DFT results

Compound	Case	Method	Remark	ε_∞ perpendicular to c	ion-clamped dielectric constant parallel to c
wurtzite AlN with Fe on 8.33% of the cation sites	stress-free, one quasi-random Al44Fe4N48 cell	DFT (PBEsol)	the same calculation in r2SCAN+rVV10 missed its lab check; the gap is narrow, which makes responses unsure	5.06	5.35
Ca and Nb co-doped wurtzite GaN (8.33% and 4.17% of cation sites, respectively)	unstressed, disorder represented by a single Ga42Ca4Nb2N48 quasirandom cell	r2SCAN+rVV10	this method missed its lab check	5.66	5.82